Calculated properties

formula & case & functional & electronic density of states near the Fermi level (within about 0.2 eV) [states/eV per atom] \\
\hline
LaCuAl3 & (100) film, about 8 Å thick & r2SCAN+rVV10 & 0.563 \\